DFT results

compound	space group	system	method	remark	result
3C-SiC	-	Mn at an interstitial site, charge +1, no free-carrier scattering, 1e20 defects/cm³, 300 K, relaxation-time approximation	PBEsol (partly with r2SCAN force constants) + T-matrix and Boltzmann transport	the same calculation in r2SCAN missed its lab check on dopants that give free carriers; the defect's scattering is probably a little low; may not be converged in the phonon mesh	frequency up to which the spectral thermal conductivity integrates to 50% of κ_lat 3.3 THz; phonon MFP at 50% thermal conductivity accumulation 690 nm
gas-phase ion-pair formation e⁻ + SiH(NMe2) → SiH⁻ + NMe2⁺ (rearranged) + e⁻	-	-	PBE0-D3(BJ)//ωB97X-D3(BJ)	not checked against measurements	thermochemical threshold E_th(0 K) 8.48 eV
β-ZrF4(100) with one added ZrF4 unit	-	reaction ZrH* + 3 F* → ZrHF3(g) at the added Zr atom (originally bonded to 6 F), 1.54 nm² cell	ωB97M-V//r2SCAN+rVV10	not checked against measurements	E_des(etch product) 1.89 eV
non-crystalline In-Zn oxide of metal composition In:Zn = 1:1	-	O atom (bonded to 3 In and 1 Zn at 2.10 to 2.34 Å), defect-free, quenched sample 7	r2SCAN meta-GGA	such values missed their lab check; a learned potential made the glass	¹⁷O quadrupolar coupling constant C_Q -3.30 MHz; EFG tensor asymmetry 0.50
CH2NH2* → CH2NH* + H* step on a θ-CuAl2(101) slab with mixed Al/Cu termination	-	-	RPBE//rev-vdW-DF2	-	energy barrier for the surface reaction from the adsorbed initial state 1.24 eV
C-doped cubic BN (F-43m) with 6.25% of the N sites substituted (5.3×10²¹ cm⁻³)	-	periodic array of neutral dopants, at the undoped r2SCAN lattice, no spin-orbit coupling	HSE06 on r2SCAN geometries	this method missed its lab check; the mass is rough, as the band is strongly mixed	optical effective mass of holes m*_opt 0.736 m_0; ħω_p 3.16 eV
aqueous cleavage of the Si-Ge bond of Si(OH)-Ge at a corner of a ten-atom cage cut from silicon and capped with H, as on a (111) face, with Si elsewhere (a cluster model of SiGe) by HF2⁻	-	3 further explicit waters, etchant at 1 mol/L, an alternative to the lowest path found, associative path	LC-ωPBE-D3(BJ)/SMD//B3LYP-D4	this method missed its lab check; ωB97M-V's barriers for Ge and SiGe are far above those from measured etch rates	activation free energy at 25 °C (largest rise from the reactants or any earlier minimum) 91.8 kJ mol⁻¹
Hf0.5Zr0.5O2:Li (Pca2₁, 6.25% cation-site substitution, 4.69% of O sites vacant for charge balance)	-	stress-free, one quasi-random Hf15Zr15Li2O61 cell	r2SCAN+rVV10	the polar phase is strongly distorted	volume/cation 33.45 Å^3; ⟨δ_polar⟩ of the anions from fluorite sites 0.193 angstrom
Cl loss from SiCl2I2* to give SiClI2* and Cl* on the Si-terminated (210) facet of HfSi (axis convention b < c < a)	-	-	r2SCAN+rVV10//rev-vdW-DF2	the same calculation in rev-vdW-DF2 missed its lab check; a pose with a barely broken bond is lower; it probably has a faster way to split	energy barrier for the surface reaction from the adsorbed initial state 0.26 eV
In-Ga-Zn oxide (amorphous, 5:1:6 metal atomic ratio)	-	O atom (bonded to 3 In; 3.25 Å from the defect) at an O vacancy holding one H (charge -1; as H on metal; the missing O was bonded to 2 In and 1 Ga; nearest metals Ga at 1.6 Å, In at 1.7 Å, In at 2.4 Å, Zn at 3.3 Å and Zn at 3.7 Å)	LAK on r2SCAN geometries	such values missed their lab check; a learned potential made the glass; it may ionize in a larger cell; metals trap two of the electrons, and in HSE06 such forms are almost never as stable as charge +1	¹⁷O quadrupolar coupling constant C_Q 3.98 MHz
Zr diffusion along the Σ11 (113)[1-10] symmetric tilt grain boundary in fcc Al	-	-	DFT (PBEsol)	the same calculation in r2SCAN missed its lab check	ΔE_sub of Zr relative to the most stable Zr state there 0.00 eV; relative energy of the substitutional Zr–vacancy pair on Al sites, referenced to the most stable Zr state there 0.68 eV
beta-Ga2O3	C2/m	Be on Ga's site next to Sn on Ga's site, in its lowest form at each charge	DD-r2SCAN	not checked against measurements	(+/0) donor level above the valence band 1.63 eV; dε(+1/0)/dP, referenced to the VBM -8 meV/GPa; pressure coefficient of the depth of the (+1/0) charge transition level below the conduction band edge 53 meV/GPa